intermetallic NbRuIrZn [F$\bar{4}$3m, no. 216] by DFT-r2SCAN → reflectance (λ = 450 nm) 59 %, reflectance (λ = 550 nm) 55 %, reflectance (λ = 633 nm) 55 %, reflectance (λ = 650 nm) 55 %
lithium lead zirconium selenide Li$_2$Pb$_3$ZrSe$_6$ [C2/m, no. 12] by r2SCAN+rVV10 → cell volume per atom 24.9 Å^3/atom
AuNb2Te4 [C2/m] by r2SCAN+rVV10 → unscreened free-carrier plasma energy ħω_p 2.84 eV, lowest of the three principal unscreened plasma energies 2.41 eV, lowest-energy plasmon 17.92 eV, total solar absorptance of an opaque surface 54 %, visible transmittance T$_{vis}$ at a film thickness of 10 nm 28 %, hyperbolic bandwidth 0.00 eV
strontium silver titanium oxide SrAg$_3$Ti$_4$O$_{12}$ [Im$\bar{3}$, no. 204] by DFT-HSE06 → calculated energy gap 1.68 eV